polar orthorhombic (Pca21) Hf0.5Zr0.5O2 with Al on 3.12% of the cation sites and P on 3.12% of the cation sites, stress-free, one quasi-random Hf15Zr15AlPO64 cell
functional: PBEsol
remark: not checked against measurements
mean optical dielectric constant: 5.17

quartz (SiO2) (space group No. 154), Va(Si)-H(i) associate, spin state with total moment 2 μB for defect charge +1 and 1 μB for defect charge 0
functional: r2SCAN
remark: this method missed its lab check
(+/0) CTL above the VBM: 1.47 eV
(+/0) CTL below the CBM: 5.13 eV

a-InZnO (In:Zn = 5:1), O atom (bonded to 4 In; 2.81 Å from the defect) at interstitial H (charge +1; as a hydroxyl; nearest metals Zn at 2.5 Å, Zn at 2.5 Å, In at 2.7 Å, In at 2.7 Å and In at 2.8 Å)
functional: HSE06 on r2SCAN geometries
remark: such values missed their lab check; a learned potential made the glass
NQCC C_Q for ¹⁷O: 3.15 MHz

the transition state of the gas-phase abstraction Ti(N(CH3)2)2Cl2 + CH3 → Ti(CH3NCH2)(N(CH3)2)Cl2 + CH4, doublet path
functional: ωB97X-D3(BJ)
modulus of the imaginary frequency ω‡: 1588 1/cm
q_Hirshfeld (first reactant fragment): 0.02 e
net spin population on the first reactant fragment: 0.44